First-principles data

When an O vacancy (charge +1; the missing O was bonded to 2 In and 1 Ga; nearest metals Ga at 1.7 Å, In at 2.3 Å, In at 2.3 Å, Ga at 3.3 Å and Zn at 3.3 Å) in InGaZnO4 (amorphous, low density, 4.75 g/cm³) is calculated with HSE06 on r2SCAN geometries (remark: not checked against measurements; a learned potential made the glass; this form is never the stable one in HSE06), the overall ESR hyperfine broadening from In, Ga and H nuclei (standard deviation σ) is 97.7 mT, the residual In, Ga and H hyperfine-induced ESR width without the dominant nucleus (SD of the full spectrum about its centre) is 54.0 mT and the spin delocalization (participation ratio, fraction of the ~170-atom cell) is 0.039.
When an O vacancy (charge +1; the missing O was bonded to 1 Ga and 2 Zn; nearest metals Zn at 1.7 Å, Ga at 1.7 Å, Zn at 2.3 Å, Zn at 2.6 Å and Ga at 3.3 Å) in a-In–Ga–Zn–O with cation ratio In:Ga:Zn = 1:3:6 is calculated with HSE06 on r2SCAN geometries (remark: not checked against measurements; a learned potential made the glass; this form is never the stable one in HSE06), the overall ESR hyperfine broadening from In, Ga and H nuclei (standard deviation σ) is 61.8 mT, the residual In, Ga and H hyperfine-induced ESR width without the dominant nucleus (SD of the full spectrum about its centre) is 3.4 mT and the spin delocalization (participation ratio, fraction of the ~150-atom cell) is 0.045.
We ran HSE06 on r2SCAN geometries on an O vacancy holding two H (charge +1; as two H on metals; the missing O was bonded to 2 Ga and 1 Zn; nearest metals Ga at 2.0 Å, Zn at 2.0 Å, Ga at 2.4 Å, Zn at 3.1 Å and Ga at 3.2 Å) in amorphous GaZnO_x (Ga/Zn = 1/1) (remark: not checked against measurements; a learned potential made the glass; the structure isn't a minimum in HSE06; this form is never the stable one in HSE06) and found that its overall ESR hyperfine broadening from In, Ga and H nuclei (standard deviation σ) is 14.2 mT, its residual In, Ga and H hyperfine-induced ESR width without the dominant nucleus (SD of the full spectrum about its centre) is 8.9 mT and its spin delocalization (participation ratio, fraction of the ~160-atom cell) is 0.045.
When an O vacancy holding two H (charge +1; as one H on metal and a hydroxyl; the missing O was bonded to 2 In and 1 Ga; nearest metals Ga at 1.9 Å, In at 2.4 Å, In at 2.5 Å, Zn at 3.2 Å and Zn at 3.7 Å) in amorphous In-Ga-Zn oxide (In:Ga:Zn = 5:1:6) is calculated with r2SCAN (remark: not checked against measurements; a learned potential made the glass; this form is never the stable one in HSE06), the overall ESR hyperfine broadening from In, Ga and H nuclei (standard deviation σ) is 664.6 mT, the residual In, Ga and H hyperfine-induced ESR width without the dominant nucleus (SD of the full spectrum about its centre) is 16.4 mT and the spin delocalization (participation ratio, fraction of the ~160-atom cell) is 0.026.